Calculated properties

When an O atom (bonded to 4 In at 2.12 to 2.27 Å) (the lower in coupling of 2 such) in amorphous In-Ga-Zn oxide (In:Ga:Zn = 10:1:1) (defect-free, quenched sample 7) is calculated with r²SCAN (remark: such values missed their lab check; a learned potential made the glass), the oxygen-17 quadrupolar coupling C_Q is -2.76 MHz and the asymmetry η_Q of the quadrupole coupling tensor is 0.71.

We ran r²SCAN on an O atom (bonded to 3 In and 1 Zn; 3.54 Å from the defect) at interstitial H (charge -1; as a hydroxyl; nearest metals Zn at 2.4 Å, Zn at 2.5 Å, In at 2.7 Å, In at 2.8 Å and In at 3.0 Å) in a-In-Zn-O (cation ratio In:Zn = 2:1) (remark: such values missed their lab check; a learned potential made the glass; metals trap two of the electrons, and in HSE06 such forms are almost never as stable as charge +1; includes a lasting rearrangement of the glass) and found that its oxygen-17 quadrupolar coupling C_Q is -2.45 MHz and its asymmetry η_Q of the quadrupole coupling tensor is 0.75.

When an O atom (bonded to 2 In, 1 Ga and 1 Zn; 2.83 Å from the defect) at an O vacancy (charge 0; the missing O was bonded to 1 In, 2 Ga and 1 Zn; nearest metals Ga at 1.6 Å, Ga at 1.6 Å, In at 2.2 Å, Zn at 2.4 Å and In at 3.7 Å) in amorphous In-Ga-Zn oxide (In:Ga:Zn = 2:1:1) is calculated with r²SCAN (remark: such values missed their lab check; a learned potential made the glass), the oxygen-17 quadrupolar coupling C_Q is 2.14 MHz and the asymmetry η_Q of the quadrupole coupling tensor is 0.71.

When an O atom (bonded to 1 In and 2 Ga at 1.82 to 2.22 Å) in amorphous 1:4:1 indium-gallium-zinc oxide (defect-free, quenched sample 4) is calculated with r²SCAN (remark: such values missed their lab check; a learned potential made the glass), the oxygen-17 quadrupolar coupling C_Q is 4.29 MHz and the asymmetry η_Q of the quadrupole coupling tensor is 0.62.

When an O atom (bonded to 1 In and 2 Ga at 1.86 to 2.06 Å) in amorphous In-Ga oxide (In:Ga = 1:2) (defect-free, quenched sample 6) is calculated with r²SCAN (remark: such values missed their lab check; a learned potential made the glass), the oxygen-17 quadrupolar coupling C_Q is 5.34 MHz and the asymmetry η_Q of the quadrupole coupling tensor is 0.39.

When an O atom (bonded to 3 In; 3.27 Å from the defect) at interstitial H (charge +1; as a hydroxyl; nearest metals Zn at 2.5 Å, In at 2.6 Å, In at 2.6 Å, In at 3.0 Å and Zn at 3.2 Å) in a-In-Zn-O (cation ratio In:Zn = 5:1) is calculated with r²SCAN (remark: such values missed their lab check; a learned potential made the glass), the oxygen-17 quadrupolar coupling C_Q is 4.13 MHz and the asymmetry η_Q of the quadrupole coupling tensor is 0.41.

We ran r²SCAN on an O atom (bonded to 2 In, 1 Ga and 1 Zn; 3.76 Å from the defect) at an O vacancy with one H 2.1 Å away (charge -1; as H on metal; the missing O was bonded to 1 Ga and 3 Zn; the metals nearest to the vacant site are Ga at 1.7 Å, Zn at 1.8 Å, Zn at 2.0 Å, Zn at 2.6 Å and Zn at 2.7 Å) in InGaZnO4 quenched into the amorphous state at 270 K ps⁻¹ (remark: such values missed their lab check; a learned potential made the glass; it may ionize in a larger cell; metals trap two of the electrons, and in HSE06 such forms are almost never as stable as charge +1; includes a lasting rearrangement of the glass) and found that its oxygen-17 quadrupolar coupling C_Q is 2.21 MHz and its asymmetry η_Q of the quadrupole coupling tensor is 0.61.

When an O atom (bonded to 2 Ga and 1 Zn; 1.76 Å from the defect) at interstitial H (charge +1; as a hydroxyl; nearest metals Zn at 2.4 Å, Zn at 2.6 Å, Ga at 2.6 Å, In at 2.8 Å and Ga at 2.8 Å) in amorphous 1:1:2 indium-gallium-zinc oxide is calculated with HSE06 on r2SCAN geometries (remark: such values missed their lab check; a learned potential made the glass), the oxygen-17 quadrupolar coupling C_Q is 4.01 MHz.

When an O atom (bonded to 1 Ga and 3 Zn; 2.84 Å from the defect) at an O vacancy with one H 2.4 Å away (charge -1; as H on metal; the missing O was bonded to 1 Ga and 3 Zn; the metals nearest to the vacant site are Zn at 1.6 Å, Ga at 1.8 Å, Zn at 2.0 Å, Zn at 2.5 Å and Zn at 3.5 Å) in a-Ga-Zn-O (cation ratio Ga:Zn = 1:2) is calculated with r²SCAN (remark: such values missed their lab check; a learned potential made the glass; metals trap two of the electrons, and in HSE06 such forms are almost never as stable as charge +1), the oxygen-17 quadrupolar coupling C_Q is 3.41 MHz and the asymmetry η_Q of the quadrupole coupling tensor is 0.20.

We ran HSE06 on r2SCAN geometries on an O atom (bonded to 2 In and 1 Ga; 2.21 Å from the defect) at interstitial H (charge +1; as a hydroxyl; nearest metals Ga at 2.5 Å, In at 2.6 Å, In at 2.8 Å, In at 2.8 Å and In at 3.1 Å) in amorphous 2:3:1 indium-gallium-zinc oxide (remark: such values missed their lab check; a learned potential made the glass) and found that its oxygen-17 quadrupolar coupling C_Q is 3.37 MHz.

We ran r²SCAN on an O atom (bonded to 1 Ga and 2 Zn; 3.86 Å from the defect) at an O vacancy with one H 2.0 Å away (charge -1; as H on metal; the missing O was bonded to 2 Ga and 2 Zn; the metals nearest to the vacant site are Ga at 1.5 Å, Zn at 1.6 Å, Ga at 2.0 Å, Zn at 2.7 Å and Zn at 2.8 Å) in a-Ga-Zn-O (cation ratio Ga:Zn = 2:1) (remark: such values missed their lab check; a learned potential made the glass; metals trap two of the electrons) and found that its oxygen-17 quadrupolar coupling C_Q is 5.20 MHz and its asymmetry η_Q of the quadrupole coupling tensor is 0.53.

When an O atom (bonded to 3 Ga; 3.87 Å from the defect) at an O vacancy holding two H (charge +2; as one H on metal and a hydroxyl; the missing O was bonded to 1 Ga and 3 Zn; nearest metals Ga at 1.6 Å, Zn at 2.1 Å, Zn at 2.1 Å, Zn at 2.6 Å and In at 3.4 Å) in amorphous 1:3:6 indium-gallium-zinc oxide is calculated with HSE06 on r2SCAN geometries (remark: such values missed their lab check; a learned potential made the glass), the oxygen-17 quadrupolar coupling C_Q is 4.33 MHz.

We ran HSE06 on r2SCAN geometries on an O atom (bonded to 1 In and 3 Zn; 3.20 Å from the defect) at an O vacancy with one H 3.9 Å away (charge -1; as H on metal; the missing O was bonded to 1 Ga and 3 Zn; the metals nearest to the vacant site are Ga at 1.6 Å, Zn at 1.6 Å, Ga at 2.0 Å, Ga at 3.2 Å and Ga at 3.3 Å) in amorphous 1:3:2 indium-gallium-zinc oxide (remark: such values missed their lab check; a learned potential made the glass; it may ionize in a larger cell; metals trap two of the electrons, and in HSE06 such forms are almost never as stable as charge +1) and found that its oxygen-17 quadrupolar coupling C_Q is -2.01 MHz.

We ran HSE06 on r2SCAN geometries on an O atom (bonded to 1 In and 3 Zn; 4.00 Å from the defect) at interstitial H (charge +1; as a hydroxyl; nearest metals Zn at 2.4 Å, Zn at 2.5 Å, Zn at 2.6 Å, Zn at 2.7 Å and In at 2.7 Å) in amorphous In-Zn oxide (In:Zn = 1:2) (remark: such values missed their lab check; a learned potential made the glass) and found that its oxygen-17 quadrupolar coupling C_Q is -3.03 MHz.

When an O atom (bonded to 3 In and 1 Ga at 1.90 to 2.35 Å) in a-In-Ga-O (cation ratio In:Ga = 2:1) (defect-free, quenched sample 4) is calculated with HSE06 on r2SCAN geometries (remark: such values missed their lab check; a learned potential made the glass), the oxygen-17 quadrupolar coupling C_Q is -2.42 MHz.

When an O atom (bonded to 1 In and 2 Ga; 3.82 Å from the defect) at an O vacancy holding one H (charge -1; as H on metal; the missing O was bonded to 1 In and 2 Ga; nearest metals Ga at 1.3 Å, Ga at 1.8 Å, In at 2.4 Å, Ga at 3.1 Å and Ga at 3.6 Å) in a-In-Ga-O (cation ratio In:Ga = 1:5) is calculated with HSE06 on r2SCAN geometries (remark: such values missed their lab check; a learned potential made the glass; the structure isn't a minimum in HSE06; it may ionize in a larger cell; metals trap two of the electrons, and in HSE06 such forms are almost never as stable as charge +1), the oxygen-17 quadrupolar coupling C_Q is 5.93 MHz.